Calculated properties

compound; case; theory; remark; infrared intensity (per cell, field normal to the surface) [km/mol]
alpha-cristobalite SiO2 (101) surface carrying 4.9 × 10¹⁴ single silanols/cm²; "band of the Si-O stretch of OH bonded to Si (mixed with the motion of the slab's own bonds; bend of OH bonded to Si; the higher in wavenumber of 2 such; one mode per cell) at the reacting site before the step B-O-H* + Hf(NMe2)4 → B-O-Hf(NMe2)3* + HNMe2 (earlier: BCl3 binds at O-H and loses Cl as HCl, then H2O replaces the grafted group's Cl with OH, releasing HCl (twice)), 1.6 nm² surface cell"; r²SCAN+rVV10; not checked against measurements; 7.1